DFT results

Q: What does HSE06 give for Mn on Ga's site next to a vacancy of N in wurtzite GaN (space group P63mc) (charge +2, spin 3/2, about Cs symmetry, nucleus: Ga with 4 N at 1.93 to 1.95 Å, 3.24 Å from the atom with the most spin, mean of 2 alike) (remark: may be spin-contaminated)?
A: The C$_Q$(⁶⁹Ga) is -6.60 MHz, the nuclear quadrupole coupling asymmetry η is 0.50, the spin-up minus spin-down electron count in the atom's Voronoi cell is 0.013 electrons, the PAW-sphere s spin population of the atom is 0.004 electrons, the p-projected spin magnetization within the atom's PAW sphere is 0.007 electrons and the d-orbital spin population in the atom's PAW sphere is 0.003 electrons.

Task: estimate the HSE06 result for S on O's site next to a vacancy of Ga in β-Ga2O3 (space group C2/m) (charge 0, spin 1/2, on the Ga site with 4 O at a mean 1.84 Å and the O site with 3 Ga at a mean 1.87 Å, about C1 symmetry, nucleus: Ga with 6 O at 1.92 to 2.13 Å, 3.63 Å from the atom with the most spin) (remark: a lower, rearranged state exists).
Answer: C$_Q$(⁶⁹Ga) 18.8 MHz, nuclear quadrupole coupling asymmetry η 0.88, spin-up minus spin-down electron count in the atom's Voronoi cell 0.000 electrons, PAW-sphere s spin population of the atom -0.001 electrons, p-projected spin magnetization within the atom's PAW sphere -0.001 electrons and d-orbital spin population in the atom's PAW sphere 0.001 electrons